Calculated properties

Q: What does DFT-HSE06 give for Sm2CrMoO8 [I-4m2] (remark: doubtful: it includes the strain energy of another functional's geometry)?
A: The ΔE_mix vs. I41/amd SmCrO4 and I41/amd SmMoO4 is 15.82 meV atom⁻¹.